First-principles data

At the LAK on r2SCAN geometries level, a Ga atom (with a share of the trapped electrons; neighbours O at 1.86, 1.91 and 1.93 Å; nearest metal Zn at 2.54 Å; 1.45 Å from the defect) at an O vacancy (charge 0; the missing O was bonded to 1 In, 1 Ga and 2 Zn; nearest metals Ga at 1.5 Å, Zn at 1.5 Å, In at 2.2 Å, Zn at 2.5 Å and Zn at 3.6 Å) in InGaZnO4 quenched into the amorphous state at 3 K ps⁻¹ (remark: such values missed their lab check; a learned potential made the glass; the sign means little, as η is near 1) shows a quadrupole interaction constant C_Q of the ⁷¹Ga nucleus of -22.3 MHz and an EFG tensor asymmetry of 0.89.